PBE+D3(BJ) gives Mo₂Se₃Te (space group P3m1) ((0001) plane strained biaxially by +2.4%) a strain component in the direction normal to (0001) of -0.990 %.

DFT-LDA predicts that Zr₆FeTeS (space group P6̄) (remark: doubtful: it includes the strain energy of another functional's geometry) has a formation enthalpy of -0.76 eV/atom.

PET-OMAD-S (machine-learned potential) predicts that B2 AgZn ((001) plane strained biaxially by -2%) has an E_strain of 0.606 meV atom⁻¹ and an average in-plane stress (tensile positive) of -0.235 GPa.

r2SCAN meta-GGA gives SrPd2As2 (space group I4/mmm) (+1% biaxial strain in the (001) plane) a cell volume per atom of 20.1 Å^3/atom.

rev-vdW-DF2 predicts that PbZnO2 (space group R-3m) has a formation enthalpy of -1.17 eV/atom.

DFT (PBE) predicts that the Pd-Ni-Sn compound PdNiSn₂ (space group P3̄m1) has a density of states N(E) averaged over approximately EF ± 0.2 eV of 0.526 states/eV per atom and an average electron speed at the Fermi level of 7.081 10⁵ m/s.

HSE06 hybrid DFT gives W3MoO12 (space group Pmm2) a theoretical min. direct gap of 1.467 eV.

AM05 gives S (space group Pm3̄m) (uniaxial strain ∥ [111]: +0.5%) a density of states N(E) averaged over approximately EF ± 0.2 eV of 0.443 states/eV per atom and an average electron speed at the Fermi level of 15.12 10⁵ m/s.

mBJ gives SnSiO₄ (space group P2) an electron band mass of 0.66 m_e.

HSE06@PBE predicts that CsSr₂AsCl₂ (space group P6̄m2) ([0001]–[11̄00] shear strain: +0.75%) has a theoretical band gap of 1.17 eV.

optB88-vdW predicts that W₄SSe₆Te (space group Cm) ((100) plane strained biaxially by -2.25%) has a directional harmonic mean hole mass ⟨1/mh*⟩⁻¹ of 1.107 m_e.

PET-OMat-S+D3(BJ) (machine-learned potential) predicts that anatase (TiO₂) (uniaxial strain ∥ [110]: -1%) has an E_strain of 0.614 meV atom⁻¹ and a longitudinal stress in uniaxial tension (+) or compression (−) of -1.673 GPa.

DFT (PBE) predicts that SrAsFeSnO₆ (space group R3) has a net magnetic moment μ of 0.50 μ_B/atom.

DFT-LDA gives In₃GaSe₂S₂ (space group P3m1) ((0001) plane strained biaxially by -1.5%) a cell volume per atom of 24.9 Å^3/atom.

DFT (PBE) gives the titanium tin oxide TiSn₃O₈ (space group Immm) a cell volume per atom of 12.1 Å^3/atom.

DFT (PBEsol) gives the chromium vanadium telluride Cr₂VTe₄ (space group C2/m) ((001) plane strained biaxially by -2%) a net magnetic moment μ of 1.03 μ_B/atom.